[r2SCAN] Nb2WCN2 (P-6m2), sulfur replacing nitrogen (SN), sublattice concentration 1/8: substitution energy E_sub = 2.12 eV
[SevenNet-l3i5 (machine-learned potential)] Au7AgIn6Sn2 (Pmm2), Bi substituting for Sn (next to 2 Ag and 5 Au), 1 in 4: substitution energy E_sub = 0.12 eV
[vdW-DF-cx] CrV2WN4 (P-6m2), oxygen replacing nitrogen (O_N) (next to 3 V and 3 W), sublattice concentration 1/16 (remark: doubtful: it includes the strain energy of another functional's geometry): substitution energy E_sub = 0.14 eV
[optB88-vdW] Y3IrPd2Al3 (P31m), platinum replacing palladium (PtPd), sublattice concentration 1/6 (remark: doubtful: it includes the strain energy of another functional's geometry): substitution energy E_sub = -0.88 eV